Calculations on BiInSb2Te6 (space group Imm2) with WC yield a density of states N(E) averaged over approximately EF ± 0.2 eV of 0.460 states/eV per atom.
Calculations on SrCa2LaRh (space group P4/mmm) (on the lattice of SrCa2LaNi) with r²SCAN+rVV10 yield a density of states N(E) averaged over approximately EF ± 0.2 eV of 0.809 states/eV per atom.
Calculations on InZrSeS (space group R3m) with LDA yield a density of states N(E) averaged over approximately EF ± 0.2 eV of 0.449 states/eV per atom and an average electron speed at the Fermi level of 4.524 10⁵ m/s.
With LDA, we obtain for Pd3CuSn2 (space group P4/mmm) a density of states N(E) averaged over approximately EF ± 0.2 eV of 0.443 states/eV per atom.
Calculations on Ni5GeSn (space group P4/mmm) with r2SCAN yield a density of states N(E) averaged over approximately EF ± 0.2 eV of 0.512 states/eV per atom.
With vdW-DF3-opt2, we obtain for GaMg₂ (space group P4/nmm) (in the Mg₂Si lattice) a density of states N(E) averaged over approximately EF ± 0.2 eV of 0.380 states/eV per atom.
Calculations on MoPt3 (space group Pmmn) with r2SCAN yield a density of states N(E) averaged over approximately EF ± 0.2 eV of 0.657 states/eV per atom.
Calculations on MoNbSe₃Te (space group P3m1) with HISS+SOC yield a density of states N(E) averaged over approximately EF ± 0.2 eV of 0.365 states/eV per atom.
Calculations on Zn₂Pt₆N (space group P4/mmm) with SG4 yield a density of states N(E) averaged over approximately EF ± 0.2 eV of 0.507 states/eV per atom.
Calculations on AgNiTi₂ (space group Fm-3m) (in the Sc₂NiAg lattice) with r2SCAN yield a density of states N(E) averaged over approximately EF ± 0.2 eV of 0.753 states/eV per atom, an average electron speed at the Fermi level of 3.031 10⁵ m/s, a spin polarisation of the electronic states near the Fermi level of 1.62 % and a maximum atom-resolved spin moment of 0.888 μB.
With WC, we obtain for NiCuP (space group F-43m) a density of states N(E) averaged over approximately EF ± 0.2 eV of 0.564 states/eV per atom, an average electron speed at the Fermi level of 6.525 10⁵ m/s, a single-crystal elastic constant C11 of 244.3 GPa and a single-crystal elastic constant C12 of 145.1 GPa.
Calculations on LaMgGe₂ (space group P4/mmm) with r2SCAN yield a density of states N(E) averaged over approximately EF ± 0.2 eV of 0.454 states/eV per atom and an average electron speed at the Fermi level of 7.344 10⁵ m/s.
Calculations on Cr₅Ti (space group C2/m) (-2.4% biaxial strain in (010), no Poisson relaxation) with TASK yield a density of states N(E) averaged over approximately EF ± 0.2 eV of 0.563 states/eV per atom.
Calculations on B20 BeAu with r2SCAN (remark: doubtful: the k-mesh, or the interpolation on it, may be too coarse) yield a density of states N(E) averaged over approximately EF ± 0.2 eV of 0.226 states/eV per atom.
With r2SCAN, we obtain for WNb (space group Fd-3m) (-3% strain along [001], no Poisson relaxation) a density of states N(E) averaged over approximately EF ± 0.2 eV of 0.597 states/eV per atom, an average electron speed at the Fermi level of 7.775 10⁵ m/s, a strain energy of 20.16 meV per atom and a σ_uniaxial (tensile > 0) of -13.36 GPa.
With AM05, we obtain for InAl3N2As2 (space group P3m1) (-1% biaxial strain in the (11-20) plane) a density of states N(E) averaged over approximately EF ± 0.2 eV of 0.076 states/eV per atom.
With HSEsol, we obtain for IrAg5 (space group Cmmm) a density of states N(E) averaged over approximately EF ± 0.2 eV of 0.298 states/eV per atom.
Calculations on SnInNb₄Hf₄ (space group Cmmm) with LDA yield a density of states N(E) averaged over approximately EF ± 0.2 eV of 0.821 states/eV per atom.
Calculations on Ba2CuIrGe6 (space group Amm2) with HSE06 yield a density of states N(E) averaged over approximately EF ± 0.2 eV of 0.353 states/eV per atom.
Calculations on Mg3TlN (space group Pm-3m) with WC yield a density of states N(E) averaged over approximately EF ± 0.2 eV of 0.290 states/eV per atom.
Calculations on InAlSe2Te (space group Cm) with HSE06+D3(BJ) yield a density of states N(E) averaged over approximately EF ± 0.2 eV of 0.039 states/eV per atom.
Calculations on MgAuPtAl (space group F-43m) with r²SCAN+SOC yield a density of states N(E) averaged over approximately EF ± 0.2 eV of 0.277 states/eV per atom and an average electron speed at the Fermi level of 11.46 10⁵ m/s.
Calculations on Ru₂NbV₃ (space group P4/mmm) with r2SCAN yield a density of states N(E) averaged over approximately EF ± 0.2 eV of 1.057 states/eV per atom, an intraband plasma frequency ωp (isotropic average) of 4.172 eV, a Drude plasma frequency for light polarized in the basal plane of 4.267 eV, a free-carrier plasma energy in the c direction of 3.974 eV, an orientationally averaged ρλ figure of merit of 10.43 10⁻¹⁶ Ω m² and a (ρλ)_ab of 10.32 10⁻¹⁶ Ω m².
With LDA, we obtain for W5Cu (space group P4/mmm) a density of states N(E) averaged over approximately EF ± 0.2 eV of 0.621 states/eV per atom.